First-principles data

| Compound | Symmetry | Case | Method | Remark | Result |
|---|---|---|---|---|---|
| orthorhombic AuNCO | Cmcm, #63 | - | PBE0 | - | theoretical Eg^dir 2.752 eV |
| tetragonal zirconium germanate | I41/amd, #141 | - | GGA-PBEsol | - | formation energy from the elements -2.64 eV atom⁻¹ |
| cubic ScPtCoIn | F-43m, #216 | - | HSE06 | - | minimum optical phonon frequency ω_min at the Γ point (imaginary modes negative) 121.1 cm⁻¹ |
| tetragonal Mn4Pt3Ni | P4/mmm, #123 | - | r²SCAN | without LO-TO splitting | highest phonon wavenumber at q = 0 (without LO–TO splitting) 266 cm⁻¹ |
| monoclinic YMg2Si2 | C2/m, #12 | - | GGA-PBEsol | - | λ 0.381; mean free path of electrons at room temperature 8.597 nm |
| hexagonal CaAuSb | P63mc, #186 | -1.2% strain applied along the [1-100] axis | r²SCAN | - | density of states within about 0.2 eV of the Fermi energy 0.064 states/eV per atom; E_strained − E_unstrained 1.119 meV per atom; uniaxial stress σ (positive in tension) -1.195 GPa |
| Li3PS4 | P-43m | - | r2SCAN-L | - | formation energy from the elements -1.00 eV atom⁻¹ |
| monoclinic Zn3PBrI2 | Pm, #6 | - | r²SCAN | - | theoretical density 4.619 g/cm³; mean distance to the closest neighbouring atom 2.446 Å; length of lattice vector a 6.759 Å; b-axis lattice constant 4.090 Å; cell length c 7.293 Å; lattice parameter β (conventional cell) 90.75 deg |